Within r2SCAN+rVV10, the reaction Si-O + H2S → Si-SH + H-O of one molecule with one Si-O bond in BPSG with an atomic ratio B:P:Si = 3:2:14 (modeled as Si₂₈B₆P₄O₇₅) (IS, molecule beside a single 1.62 Å bond chosen for low E_TS, 4 O around the attacked Si and 2 Si around the leaving O, whose other bond lies at 144° to this one) (remark: the glass is a bond-switching model) is found to have an internuclear distance r between the attacked silicon and the leaving oxygen of 1.62 Å, a Si–S distance (attacked atom to the molecule's S) of 3.92 Å, an internuclear distance r from the transferred H to the S of the attacking molecule of 1.34 Å and a d(O_leaving–H_transferred) of 3.49 Å.
Within r2SCAN+rVV10, the reaction Si-O + HCl → Si-Cl + H-O of one molecule with one Si-O bond in borosilicate glass with an atomic ratio B:Si = 4:15 (modeled as Si₃₀B₈O₇₂) (at one 1.63 Å bond picked for a low product, with the attacked Si bonded to 4 O, and the leaving O to 1 B and 1 Si at an angle of 137° to the bond, with the molecule beside it, before it reacts) (remark: the glass is a bond-switching model) is found to have an internuclear distance r between the attacked silicon and the leaving oxygen of 1.63 Å, a Si–Cl distance (attacked atom to the molecule's Cl) of 3.22 Å, an internuclear distance r from the transferred H to the Cl of the attacking molecule of 1.28 Å and a d(O_leaving–H_transferred) of 2.42 Å.
Within r2SCAN+rVV10, the reaction Si-O + H2 → Si-H + H-O of one molecule with one Si-O bond in amorphous SiOₓ with x = 1.5 (modelled as Si44O66) (at one 1.65 Å bond picked for a low product, with the attacked Si bonded to 2 O and 2 Si, and the leaving O to 2 Si at an angle of 153° to the bond, in the product) (remark: the glass is a bond-switching model) is found to have an internuclear distance r between the attacked silicon and the leaving oxygen of 3.02 Å, a separation between the Si under attack and the incoming molecule's attacking H of 1.48 Å, a distance d(H–H) between the molecule's attacking atom and the atom being transferred of 2.95 Å and a d(O_leaving–H_transferred) of 0.97 Å.
Within r2SCAN+rVV10, the reaction Si-O + HBr → Si-Br + H-O of one molecule with one Si-O bond in amorphous silicon oxycarbide with 9% C and no H (modelled as Si42C10O64) (at one 1.66 Å bond picked as typical, with the attacked Si bonded to 3 O and 1 C, and the leaving O to 2 Si at an angle of 129° to the bond, in the product) (remark: the glass is a bond-switching model; the attacked bond doesn't fully break) is found to have an internuclear distance r between the attacked silicon and the leaving oxygen of 1.87 Å, a Si–Br distance (attacked atom to the molecule's Br) of 2.36 Å, an internuclear distance r from the transferred H to the Br of the attacking molecule of 2.91 Å and a d(O_leaving–H_transferred) of 1.01 Å.